DFT results

Calculations on Ag2Au3Zn7 [No. 10] with DFT (r2SCAN) yield a N_4d(EF) of Ag in states/(eV·Ag atom) of 0.027, a N_5d(EF) of Au in states/(eV·Au atom) of 0.055 and a N_3d(EF) of Zn in states/(eV·Zn atom) of 0.004. With hybrid DFT (HSE06), we obtain for Rb3Ba2PaO6 [No. 12] a theoretical energy gap of 4.53 eV. Calculations on RbBiMnI6 [No. 149] with r²SCAN+U+rVV10 yield an in-plane (ab) hole effective mass of 8.1 m_e and a c-axis hole effective mass of 23 m_e. Calculations on CaZnBi2 [No. 129] with r²SCAN+rVV10 yield an unscreened plasma energy of the conduction electrons of 4.63 eV, an unscreened plasma energy (minimum over polarisation directions) of 1.17 eV, a lowest plasmon energy of 13.57 eV, a solar energy absorption of an opaque layer of 44 %, a visible light transmittance of a 10 nm film of 22 % and a hyperbolic window width of 0.80 eV. Calculations on Rb3U3GeSe8 [No. 166] with r²SCAN+rVV10 yield a ⟨V_Bader⟩(Rb) of 29.3 Å^3, a ⟨V_Bader⟩(U) of 21.6 Å^3, a ⟨V_Bader⟩(Ge) of 19.1 Å^3 and a ⟨V_Bader⟩(Se) of 37.5 Å^3. With DFT (r2SCAN), we obtain for cubic RbCaF3 a rigidity modulus of 29.7 GPa, a Young's modulus of 75.6 GPa, a Poisson's ratio (μ) of 0.27, a ρ of 3.44 g/cm³, a K of 55.1 GPa and an AU of 0.97. Experiment gives it a shear modulus of 27.28 GPa (cubic perovskite, 298 K, Hill average of measured single-crystal elastic constants, ultrasonic pulse), a Poisson's ratio of 0.27 (cubic perovskite, 298 K, Hill average of measured single-crystal elastic constants, ultrasonic pulse), a density of 3.429 g/cm³ (cubic perovskite, 298 K, X-ray density) and a bulk modulus of 50.33 GPa (cubic perovskite, 298 K, adiabatic, from single-crystal elastic constants, ultrasonic pulse). Calculations on Cm2TeI2 [No. 166] with r²SCAN+rVV10 yield an intraband plasma frequency of 1.53 eV, a root-mean-square Fermi velocity of 2.91 ×10⁵ m/s, a bulk resistivity × electron mean free path of 66.9 ×10⁻¹⁶ Ω m², a minimum plasma frequency of 0.18 eV, a maximum Drude plasma frequency of 1.87 eV and a ρλ along the most favorable axis of 44.9 ×10⁻¹⁶ Ω m². With DFT (r2SCAN), we obtain for CsEu(BH4)3 [No. 18] a c-axis electron effective mass of 0.47 m_e, an a-axis electron effective mass of 1.0 m_e and an effective electron mass in the b direction of 1.9 m_e. With r²SCAN+rVV10 shifted to the HSE06 gap, we obtain for CeSe2Br2 [No. 12] a static index of refraction (electronic only) of 2.48, an ion-clamped dielectric constant of 6.15, a n at 589 nm of 2.76, a long-wavelength birefringence of 0.181, a birefringence Δn at 589 nm of 0.155 and a direct absorption onset at α = 1 μm⁻¹ of 1.57 eV. Calculations on BaSrBiInO6 [No. 216] with hybrid DFT (HSE06) yield a theoretical Eg (direct) of 1.09 eV, a theoretical energy gap including spin-orbit interaction of 1.10 eV and a theoretical spin-orbit-corrected direct band-gap energy of 1.10 eV. Calculations on RbPbNpO6 [Imma] with DFT (r2SCAN) yield a theoretical energy gap of 1.24 eV. Calculations on Sr2La2MgRu3O12 [No. 1] with DFT (r2SCAN) yield a N_4d(EF) of Sr in states/(eV·Sr atom) of 0.007, a N_5d(EF) of La in states/(eV·La atom) of 0.014, a N_4f(EF) of La in states/(eV·La atom) of 0.005, a N_4d(EF) of Ru in states/(eV·Ru atom) of 0.25 and a N_2p(EF) of O in states/(eV·O atom) of 0.027.